At the DFT-r2SCAN level, a Ru3Al gate electrode on Al2O3 (remark: a learned potential made the glass; this method failed a lab check: effective work function on HfO₂) shows an effective work function of the metal on the dielectric of 4.399 eV.
According to DFT-r2SCAN, a GaAs channel with a B0.8Sc0.2O1.5 dielectric (remark: a learned potential made the glass; this method failed its lab check) has an insulator mass density ρ of 2.054 g/cm^3 and an optical dielectric constant of the insulator of 2.388.
At the r2SCAN+rVV10 level, the YSi (010) (CrB structure)/Sr (001) interface shows a work of separation of 1.11 J/m², a work of adhesion (lesser of the work of separation and twice the metal surface energy) of 0.84 J/m², a contact angle of 0 deg and an interface distance d_int of 2.67 angstrom.
At the a dielectric-dependent hybrid+SOC level, La0.5Bi0.5Sc0.5In0.5O3/KNbO3 on PbHf0.75Sn0.25O3(001) (remark: this method failed a lab check: barrier for electrons) shows a conduction-band offset (KNbO3 minus La0.5Bi0.5Sc0.5In0.5O3) of -1.707 eV.
At the DFT-r2SCAN level, a Ni3Cu gate electrode on HfO2 (remark: a learned potential made the glass; this method failed a lab check: effective work function on HfO₂) shows an effective work function of the metal on the dielectric of 4.249 eV.
At the r2SCAN+rVV10 level, orthorhombic NiGe (101)/SnSe (100) [Pnma] shows a shortest distance across the interface of 2.45 angstrom and an interfacial dipole shift of 0.64 eV.
According to r2SCAN with hybrid band edges, a WS2 monolayer channel with a Hf0.6Mg0.4O1.6 dielectric (remark: a learned potential made the glass; this method failed its lab check) has an electron barrier height of 2.51 eV and a hole barrier height of 1.638 eV.
At the r2SCAN with HSE06 band edges level, 3C-SiC (001) covered by AuGa (remark: this method failed its lab check) shows an electron barrier height of 0.33 eV and a hole barrier height of 1.89 eV.
According to dielectric-dependent PBE0, a GaN channel with a Ga0.6Ti0.4O1.7 dielectric (remark: a learned potential made the glass) has a theoretical band gap of the dielectric of 5.565 eV.
According to r2SCAN+rVV10, TiO2 (101) [I41/amd]/cubic GaN (110) has a work of separation of 0.83 J/m², a shortest distance across the interface of 1.92 angstrom and an interfacial dipole shift of 0.11 eV.
According to r2SCAN with HSE06 band edges, Ag3In on diamond(111) (remark: this method failed its lab check) has an electron barrier height of 4.05 eV and a hole barrier height of 1.25 eV.
According to r2SCAN+rVV10, SiO2 (101) [P41212]/graphene (remark: an idealized interface; this method failed its lab check) has an inverse interface capacitance with both electronic and lattice screening of -13.3 m²/F and a relaxed-ion EOT penalty of -4.6 angstrom.